First-principles data

compound	case	functional	remark	oxygen-17 quadrupolar coupling C_Q [MHz]
amorphous InGaZnO4 of low density (5.24 g/cm³)	O atom (bonded to 2 In and 1 Zn; 3.81 Å from the defect) at interstitial H (charge +1; as a hydroxyl; nearest metals Ga at 2.5 Å, Ga at 2.6 Å, Zn at 2.6 Å, In at 2.7 Å and Ga at 2.9 Å)	LAK on r2SCAN geometries	such values missed their lab check; a learned potential made the glass	3.78